Simulation summary

[r²SCAN] O8Sb2ScY (I-4m2): effective mass of electrons = 0.43 m_e
[PBEsol+D3] AuCu2SbS4 (I-42m), -1% uniaxial strain along [001]: N(E) within ~0.2 eV of EF = 0.148 states/eV per atom
[LDA] Ca2CdTe3 (P-3m1): lowest optical phonon frequency at Γ (imaginary shown as negative) = 63.85 cm-1
[vdW-DF2] AgInY6Zn4 (I4/mmm): N(E) within ~0.4 eV of EF = 0.934 states/eV per atom, ΔE_mix vs. P4/mmm Y3AgZn2 and P4/mmm Y3InZn2 = 5.571 meV/atom
[HSE] S2Ti (P4_2/mnm), at p = 4 GPa (remark: without LO-TO splitting): top zone-centre optical mode = 436 cm-1
[r2SCAN+SOC] NbPt4Zn3 (I4/mmm): E_form = -0.5 eV per atom
[HSE] CuHg2As2O8 (P-1): net spin moment = 0.1 μ_B/atom
[r²SCAN] Cu2GaNi2Zr (Imm2), -0.5% (001) biaxial strain: unit-cell parameter a = 4.727 Å, unit-cell parameter b = 4.880 Å, unit cell dimension c = 6.835 Å, density = 8.538 g/cm^3, avg. NN distance rNN = 2.517 Å, shortest Ga–neighbor distance in the first coordination shell = 2.778 Å